Crystal  Space group  System  Functional  Remark  Result
orthorhombic AlGa$_2$In$_2$Sb$_5$  C222$_1$, no. 20  biaxially strained by +0.5% in the (001) plane  DFT (PBEsol)  -  theoretical band gap 0.00 eV
orthorhombic CrPSiO  Pmc2$_1$, no. 26  ↑↓↑↓ spin order  optPBE-vdW  -  magnetic moment 0.00 μB/atom
monoclinic TiMgS$_3$  C2/c, no. 15  -  DFT (r2SCAN)  -  mass density 2.576 g/cm3; mean nearest-neighbour distance 2.311 angstrom; lattice parameter along the a axis 12.16 angstrom; b-axis lattice constant 11.23 angstrom; c-axis length 6.505 angstrom; β (conventional cell) 102.2 degrees
rhombohedral GaCrCo$_2$O$_6$  R3, no. 146  biaxially strained by +1.6% in the (0001) plane  DFT (PBEsol)  -  perpendicular strain ε$_⊥$ along the (0001) normal -1.700 %
alpha-carbon monoxide  P2$_1$3, no. 198  -  optPBE-vdW  -  atomic volume 21.0 A^3/atom
orthorhombic Cu$_2$CdO$_3$  Cmmm, no. 65  -  WC  -  N(E) within ~0.2 eV of E$_F$ 0.318 states/eV per atom
monoclinic Sn$_4$Au$_4$Sr$_3$Ba  C2/m, no. 12  -  TPSS  doubtful: it includes the strain energy of another functional's geometry  ΔE$_f$ -0.67 eV atom⁻¹
orthorhombic Al$_4$NiPtAgCu  Pmmm, no. 47  -  DFT (r2SCAN)  -  N(E) within ~0.2 eV of E$_F$ 0.210 states/eV per atom